DFT results

Within r²SCAN+rVV10, pyridine adsorbed on chlorinated α-Al2O3(0001), with 5.1 terminal Cl and 5.1 bridging OH per nm² (coverage 0.73 per nm², intact) (remark: at best metastable, as a reacted form is lower in r2SCAN+rVV10) is found to have a shortest bond from adsorbate N to surface Al of 2.02 Å, a largest change in C-N bond length on adsorption of 0.011 Å and a largest change in C-C bond length on adsorption of -0.010 Å.